According to r²SCAN, cubic AgPd$_2$Zn (Fm-3m, #225) has a N(E) within ~0.2 eV of E$_F$ of 0.186 states/eV per atom and an average band velocity magnitude at E$_F$ of 9.656 10⁵ m/s.